First-principles data

Zr5Ru6Sn in Immm by r²SCAN → mean Bader basin volume (Zr) 12.8 Å³, mean Bader basin volume (Ru) 20.7 Å³, mean Bader basin volume (Sn) 17.6 Å³
La3Pd2Zn2Si4 in Immm by r²SCAN → mean Bader basin volume (La) 21.7 Å³, mean Bader basin volume (Pd) 23.5 Å³, mean Bader basin volume (Zn) 15.6 Å³, mean Bader basin volume (Si) 20.8 Å³
Sr2MgZn2 in Immm by r²SCAN → mean Bader basin volume (Sr) 23.0 Å³, mean Bader basin volume (Mg) 22.0 Å³, mean Bader basin volume (Zn) 38.2 Å³
In2PaTaO8 in Cmmm by r²SCAN → mean Bader basin volume (In) 11.7 Å³, mean Bader basin volume (Pa) 15.9 Å³, mean Bader basin volume (Ta) 9.1 Å³, mean Bader basin volume (O) 13.8 Å³
CeAuBi2 in P4/nmm by r2SCAN+rVV10 → mean Bader basin volume (Ce) 21.9 Å³, mean Bader basin volume (Au) 23.5 Å³, mean Bader basin volume (Bi) 31.1 Å³
Na2MnScTe4 in P2/m by r2SCAN+rVV10 → mean Bader basin volume (Na) 10.0 Å³, mean Bader basin volume (Mn) 13.5 Å³, mean Bader basin volume (Sc) 11.6 Å³, mean Bader basin volume (Te) 43.9 Å³
TiVTc2 in Fm-3m by r²SCAN → mean Bader basin volume (Ti) 9.1 Å³, mean Bader basin volume (V) 10.1 Å³, mean Bader basin volume (Tc) 18.7 Å³
TiMnRuIr in F-43m by r²SCAN → mean Bader basin volume (Ti) 8.7 Å³, mean Bader basin volume (Mn) 10.1 Å³, mean Bader basin volume (Ru) 17.5 Å³, mean Bader basin volume (Ir) 20.6 Å³